According to harmonic transition-state theory on optB88-vdW//rev-vdW-DF2, the dissociation of adsorbed CH2CH into adsorbed CH2C and H on Ru(0001) (remark: the same calculation in rev-vdW-DF2 missed its lab check on barriers) has a log10 of the forward rate constant in s⁻¹ at 200 °C of 12.5, a log10 of the forward rate constant in s⁻¹ at 300 °C of 12.7, a log10 of the forward rate constant in s⁻¹ at 400 °C of 12.8 and a base-10 logarithm of the per-site reverse rate constant in s⁻¹ at 300 °C and unit coverages of 7.7.
According to harmonic transition-state theory on rev-vdW-DF2, the reaction ZnF* → Zn* + F* on Rh(111) (remark: this method missed its lab check on barriers) has a log10 of the forward rate constant in s⁻¹ at 200 °C of 5.0, a log10 of the forward rate constant in s⁻¹ at 300 °C of 6.2, a log10 of the forward rate constant in s⁻¹ at 400 °C of 7.1 and a base-10 logarithm of the per-site reverse rate constant in s⁻¹ at 300 °C and unit coverages of 11.9.